DFT results

formula & space group & case & theory & remark & result \\
\hline
Ba$_2$LaFeO$_6$ & Fm$\bar{3}$m & - & DFT (PBEsol) & not the ground state & electron effective mass m* 0.95 m₀ \\
Mo2C & R-3m & (11-20) surface, 7.4 Å film & r2SCAN+SOC & - & surface formation energy 3.31 J m-2 \\
MnGe & P6/mmm & (10$\bar{1}$0) surface, film thickness 7.2 Å & HISS & doubtful & WF 4.36 eV \\
Mg$_9$GaSn$_2$ & P4/mmm & - & r2SCAN+D3(BJ)-ATM & - & average DOS within approximately ±0.4 eV of the Fermi level 0.356 states/eV per atom \\
GeRhTe$_3$ & - & 2D sheet & DFT (r2SCAN) & - & E$_{vac}$ − E$_{CBM}$ 4.31 eV \\
ZrWCoSi$_2$ & I$\bar{4}$m2 & Mn incorporated on the W sublattice (Mn$_\text{W}$), 1 out of 5 & hybrid DFT (HSE06) & doubtful: it includes the strain energy of another functional's geometry & substitution energy -0.41 eV \\
YGaI & P$\bar{3}$m1 & 2D sheet, 1L & optB88-vdW & doubtful: the gap is so narrow that the bands may be crossed or inverted & calculated minimum direct band gap 1.010 eV \\
Fe$_2$Pd$_9$Bi & P4/mmm & Ag incorporated on the Pd sublattice (Ag$_\text{Pd}$) (site 4 of 4), 1 out of 18 & DFT (r2SCAN) & - & unit-cell parameter a 3.954 Å; c 11.89 Å; mean distance between the dopant and its 12 nearest neighbours 2.858 Å; volume change per atom 0.889 % \\
Ta$_4$CoAl & P4/mcc & - & MACE-MPA-0 (machine-learned potential) & - & minimum optical phonon frequency ω$_{min}$ at the Γ point (imaginary modes negative) 62.57 cm^-1 \\
IrO2 & P42/mnm & (101) surface, 10.3 Å film & hybrid DFT (HSE06) & - & WF 5.46 eV \\
Cs2UI4Br2 & I4/mmm & - & PET-OMat-S (machine-learned potential) & - & volume 48.3 A^3/atom \\
Zr4NiCu & I422 & Nb substituting for Zr, 1 in 16 & r2SCAN+SOC & - & average DOS within approximately ±0.4 eV of the Fermi level 1.091 states/eV per atom \\
Hf3Ti2In & Cmmm & (010) surface, 13.2 Å film & DFT (r2SCAN) & - & average DOS within approximately ±0.2 eV of the Fermi level 1.519 states/eV per atom \\
Cs$_3$RbNa$_2$As$_2$ & P3m1 & (11$\bar{2}$0) surface, film thickness 10.8 Å & DFT (PBEsol) & - & surface formation energy 0.27 J m-2 \\
Rb2TeCl2Br4 & I4/m & (101) surface, 12.2 Å film & r2SCAN+D4 & doubtful: the cells may differ in a second way, such as a distortion that only some of them made, so their differences needn't come from the stated change & surface formation energy 0.10 J m-2 \\
CuAuSn & I4/mmm & - & DFT (r2SCAN) & - & volume 18.1 A^3/atom \\
CrPd$_5$Te & P4/mmm & - & DFT (PBEsol) & not the ground state & average DOS within approximately ±0.4 eV of the Fermi level 0.837 states/eV per atom; spin polarization near the Fermi level 62.75 %; maximum site-projected spin moment 3.252 μ_B \\
TiRu & - & (110) thin film, thickness of about 9 Å, with substitution of the outermost Ti by Fe & DFT (PBEsol) & - & average DOS within approximately ±0.2 eV of the Fermi level 0.784 states/eV per atom; spin polarization near the Fermi level -27.81 %; maximum site-projected spin moment 3.024 μ_B \\
L12 TaCo3 & Pm-3m & Al substituting for Ta, 1 in 8 & DFT (r2SCAN) & - & average DOS within approximately ±0.4 eV of the Fermi level 0.896 states/eV per atom \\
Ir$_2$AuZn$_4$ & Cmmm & Ga incorporated on the Zn sublattice (Ga$_\text{Zn}$) (11-fold site), 1 out of 16 & DFT (r2SCAN) & - & substitution energy -0.43 eV \\
Sr$_3$Ca$_5$Ni$_2$S$_{12}$ & R32 & - & hybrid DFT (HSE06) & - & calculated electronic band gap 1.12 eV \\
Pb$_5$Sn$_3$S$_4$Se$_4$ & Pmm2 & Ga incorporated on the Sn sublattice (Ga$_\text{Sn}$) (site 3 of 3), 1 out of 6 & MACE-MPA-0 (machine-learned potential) & - & substitution energy 0.26 eV \\
ZrAgPdSn & F$\bar{4}$3m & - & hybrid DFT (HSE06) & - & calculated electronic band gap 0.00 eV \\
KAuH3 & I4/mmm & - & DD-RSH-CAM & - & calculated largest E$_g$ near the Fermi energy 2.732 eV; calculated energy gap between occupied and unoccupied states 2.732 eV \\
Sr$_2$FeNbO$_6$ & P2$_1$/c & neutral antisite Sr on the Nb sublattice (Sr$_\text{Nb}$), 40-atom simulation cell, with respect to the elemental phases & DFT (PBEsol) & not the ground state; doubtful & defect formation enthalpy ΔH$_f$ 3.54 eV \\
HfZr$_5$FeNi & Fmm2 & - & DFT (r2SCAN) & - & average DOS within approximately ±0.4 eV of the Fermi level 0.944 states/eV per atom; spin polarization near the Fermi level -10.50 %; maximum site-projected spin moment 1.336 μ_B \\
YSc4N5 & C2/m & - & DFT (PBEsol) & without LO-TO splitting & highest phonon wavenumber at q = 0 (without LO–TO splitting) 614 cm^-1 \\
Y$_3$FeAl$_3$Sn$_2$ & P$\bar{6}$2m & - & DFT (r2SCAN) & - & formation enthalpy -0.57 eV/atom \\
NiCu$_2$Al & I$\bar{4}$m2 & - & hybrid DFT (HSE06) & - & average DOS within approximately ±0.4 eV of the Fermi level 0.307 states/eV per atom \\
TaNiGe & P-62m & - & hybrid DFT (HSE06) & - & average DOS within approximately ±0.4 eV of the Fermi level 0.441 states/eV per atom \\
CaNbIr$_2$Al & I$\bar{4}$m2 & - & OFR2 & doubtful: it includes the strain energy of another functional's geometry & formation enthalpy -0.66 eV/atom \\
ordered AlAs$_{0.75}$Sb$_{0.25}$ & I$\bar{4}$2m & Se incorporated on the Sb sublattice (Se$_\text{Sb}$), 1 out of 4 & hybrid DFT (HSE06) & - & substitution energy -0.05 eV \\